DFT results

r2SCAN run on tetragonal HfZrCN(100) slab [I-4m2, No. 119], 4.6 Å film finished: ⟨d_NN⟩ = 2.216 Å, extent of the slab's atomic coordinates along the surface normal = 2.370 Å, shortest nearest-neighbor distance = 2.153 Å
vdW-DF-cx run on hexagonal Zr₅Si₄ [P6₃/mcm, No. 193], As dopant on a Si site (As_{Si}) (13-fold site), 1 in 16 finished: DOS near E_F (about ±0.4 eV) = 0.485 states/eV per atom
MACE-MPA-0 (machine-learned potential) run on rhombohedral Ba₃MgY₃Se₈ [R-3m, No. 166], neutral interstitial Se (Seᵢ), 30-atom cell, from the pure elements finished: E_f = 0.13 eV
rev-vdW-DF2 run on hexagonal CaPd₂Sn [P6₃/mmc, No. 194], neutral interstitial Ca (Caᵢ), 32-atom cell finished: DOS near E_F (about ±0.4 eV) = 0.461 states/eV per atom
mBEEF run on PtNi2CuAl4 [P4mm], Zn substituting for Al (next to 6 Al and 8 Ni), 1 in 16 (remark: doubtful: it includes the strain energy of another functional's geometry) finished: substitution energy = 0.94 eV
HSE06 run on Sc2FeAl4Si2 [I4/mmm], neutral Sc vacancy, 36-atom cell, from the pure elements (remark: doubtful: it includes the strain energy of another functional's geometry) finished: E_f = 3.57 eV
r2SCAN run on hexagonal Y₃AgAl₃Ge₂(10-10) slab [P-62m, No. 189], 18.1 Å film finished: WF = 2.84 eV
BEEF-vdW run on monoclinic NbCr₂Mn₃Ru₆ [C2/m, No. 12] finished: DOS near E_F (about ±0.4 eV) = 0.935 states/eV per atom, electron spin polarization in an energy window around E_F = 60.60 %, maximum local spin moment = 3.160 Bohr magnetons
r2SCAN run on monoclinic CsGaH₂ [P2₁/m, No. 11] finished: average volume per atom = 22.6 Å^3/atom
HISS run on In₃Se₄, neutral In vacancy defect (Vac_{In}) (6-fold site) in a sheet, 28-atom cell finished: DOS near E_F (about ±0.4 eV) = 0.059 states/eV per atom
HSE06 run on tetragonal copper cobalt tin selenide [I-42m, No. 121], Hg dopant on a Cu site (Hg_{Cu}), 1 in 8 (remark: doubtful) finished: net spin magnetization integrated over the cell = 0.000 Bohr magnetons, maximum local spin moment = 2.497 Bohr magnetons
SCAN run on trigonal CsKTeSe [P3m1, No. 156] finished: harmonic mean of the directional hole effective masses = 1.887 mₑ